Computed values

Compound & Space group & Case & Method & Remark & Result \\
\hline
sapphire (Al$_{2}$O$_{3}$) & - & Ru$_{i}$, charge +3, spin 1/2, about C1 symmetry, nucleus: O with 3 Al at 1.86 to 2.11 Å and 1 Ru at 1.93 Å, 1.93 Å from the atom with the most spin & r2SCAN on HSE06 geometries & in a test radical the isotropic part was over 25% off the all-electron value & isotropic ¹⁷O hyperfine constant A$_{iso}$ -9.58 MHz; axial component of the ¹⁷O hyperfine tensor, (A∥ − A$_{iso}$)/2 -11.7 MHz \\
monoclinic HfO2 & P21/c & La on Hf's site next to interstitial Li, charge +2, spin 1, about C1 symmetry, nucleus: O with 2 Hf at 2.05 to 2.10 Å, 1 O at 2.10 Å and 1 La at 2.35 Å, 3.31 Å from the atom with the most spin & DD-PBE0 on HSE06 geometries & - & isotropic ¹⁷O hyperfine constant A$_{iso}$ -26.9 MHz; axial component of the ¹⁷O hyperfine tensor, (A∥ − A$_{iso}$)/2 -39.4 MHz; eQV_zz/h at the ¹⁷O nucleus -7.83 MHz; site spin magnetisation (Voronoi-cell integration) 0.471 electrons \\